Calculated properties

Formula	Symmetry	Theory	DOS within ~0.4 eV of E_F [states/eV per atom]
YPdAuAg	I-4m2, #119	r²SCAN+SOC	0.429